Calculated properties

Calculations on monoclinic AlV(P2O7)2 in P2_1/c, #14 with r2SCAN+rVV10 yield a magnetic moment per atom of 0.0 μ_B/atom.
With DFT (r2SCAN), we obtain for ScH2Br in P-6m2 a magnetic moment per atom of 0.0 μ_B/atom.
With DFT (r2SCAN), we obtain for RbSr3AsI4 in P21/m a magnetic moment per atom of 0.0 μ_B/atom.
Calculations on cubic ScIr6Cu in Fm-3m, #225 with DFT (r2SCAN) (remark: the magnetic order is undecided) yield a magnetic moment per atom of 0.2 μ_B/atom.
With DFT (r2SCAN), we obtain for cubic NdB3C3 in Pm-3n, #223 (remark: 4f moments left out) a magnetic moment per atom of 0.0 μ_B/atom.
Calculations on orthorhombic LaBiIn2O6 in Pmn2_1, #31 with hybrid DFT (HSE06) yield a magnetic moment per atom of 0.0 μ_B/atom.
With r2SCAN+U+rVV10, we obtain for triclinic Cu9O10 in P-1, #2 a magnetic moment per atom of 0.0 μ_B/atom.
With DFT (r2SCAN), we obtain for hexagonal CaSmHf3N5 in P6_3mc, #186 (remark: 4f moments left out) a magnetic moment per atom of 0.0 μ_B/atom.